Calculated properties

| Formula | Symmetry | Theory | Result |
|---|---|---|---|
| La$_{2}$NiSi$_{2}$ | C2/m | DFT (r2SCAN) | mean Bader basin volume (La) 23.1 Å³; mean Bader basin volume (Ni) 18.2 Å³; mean Bader basin volume (Si) 23.9 Å³ |
| CaNi4Ag | F-43m | DFT (r2SCAN) | mean Bader basin volume (Ca) 11.4 Å³; mean Bader basin volume (Ni) 13.5 Å³; mean Bader basin volume (Ag) 18.0 Å³ |
| LiN$_{4}$ReZn$_{2}$ | Pmn2$_{1}$ | DFT (r2SCAN) | mean Bader basin volume (Li) 3.3 Å³; mean Bader basin volume (Zn) 10.7 Å³; mean Bader basin volume (Re) 12.1 Å³; mean Bader basin volume (N) 14.9 Å³ |
| HfS$_{2}$ (hafnium disulfide) | P6$_{3}$/mmc | r2SCAN+rVV10 | mean Bader basin volume (Hf) 12.0 Å³; mean Bader basin volume (S) 30.3 Å³ |
| CoCr3P6Te2O24 | P1 | r2SCAN+U | mean Bader basin volume (Co) 9.9 Å³; mean Bader basin volume (Cr) 7.7 Å³; mean Bader basin volume (P) 2.9 Å³; mean Bader basin volume (Te) 20.0 Å³; mean Bader basin volume (O) 15.0 Å³ |
| InPdSrZn$_{2}$ | Imm2 | DFT (r2SCAN) | mean Bader basin volume (Sr) 19.6 Å³; mean Bader basin volume (Pd) 25.7 Å³; mean Bader basin volume (Zn) 20.0 Å³; mean Bader basin volume (In) 23.9 Å³ |
| Mn5Pd6Zn | Immm | DFT (r2SCAN) | mean Bader basin volume (Mn) 11.4 Å³; mean Bader basin volume (Pd) 17.7 Å³; mean Bader basin volume (Zn) 11.9 Å³ |
| Cs$_{3}$H$_{6}$KTl$_{2}$ | P$\bar{3}$m1 | r2SCAN+rVV10 | mean Bader basin volume (Cs) 39.1 Å³; mean Bader basin volume (K) 21.4 Å³; mean Bader basin volume (Tl) 37.7 Å³; mean Bader basin volume (H) 13.4 Å³ |
| RhSn$_{8}$Sr$_{2}$ | P4/mmm | DFT (r2SCAN) | mean Bader basin volume (Sr) 18.5 Å³; mean Bader basin volume (Rh) 21.1 Å³; mean Bader basin volume (Sn) 28.9 Å³ |
| AgS$_{4}$SnY | Imma | DFT (r2SCAN) | mean Bader basin volume (Ag) 23.4 Å³; mean Bader basin volume (Y) 14.4 Å³; mean Bader basin volume (Sn) 15.2 Å³; mean Bader basin volume (S) 28.7 Å³ |
| DyRu2P2 | I4/mmm | DFT (r2SCAN) | mean Bader basin volume (Dy) 15.2 Å³; mean Bader basin volume (Ru) 15.9 Å³; mean Bader basin volume (P) 15.2 Å³ |
| C$_{13}$H$_{15}$BrO$_{3}$ | P2$_{1}$ | r2SCAN+rVV10 | mean Bader basin volume (C) 9.4 Å³; mean Bader basin volume (H) 6.3 Å³; mean Bader basin volume (O) 15.0 Å³; mean Bader basin volume (Br) 32.2 Å³ |
| DyNiGe2 | #71 | DFT (r2SCAN) | mean Bader basin volume (Dy) 16.2 Å³; mean Bader basin volume (Ni) 14.4 Å³; mean Bader basin volume (Ge) 19.4 Å³ |
| O$_{12}$Sc$_{6}$W | R$\bar{3}$ | DFT (r2SCAN) | mean Bader basin volume (Sc) 8.5 Å³; mean Bader basin volume (W) 8.5 Å³; mean Bader basin volume (O) 13.0 Å³ |
| CuInZn$_{2}$ | P2$_{1}$/m | DFT (r2SCAN) | mean Bader basin volume (Cu) 14.5 Å³; mean Bader basin volume (Zn) 15.4 Å³; mean Bader basin volume (In) 20.0 Å³ |
| Ag5Pb2O6 | P-31m | DFT (r2SCAN) | mean Bader basin volume (Ag) 18.7 Å³; mean Bader basin volume (Pb) 15.0 Å³; mean Bader basin volume (O) 12.5 Å³ |